At the sX-LDA level, Hg₃SeTe₂ (No. 156) (lattice fixed to that of Cd₃SeTe₂) shows a calculated band gap of 0.0 eV.
According to revPBE0, Mg₃CdSeTe₃ (No. 160) (under 2 GPa) has a calculated band gap of 3.0 eV.
According to HSE06, SnCdNa₂O₄ (No. 82) has a calculated band gap of 3.1 eV.
According to HSE12s+SOC, BiNa₅F₈ (No. 12) (lattice fixed to that of Ag₅BiF₈) has a calculated band gap of 5.5 eV.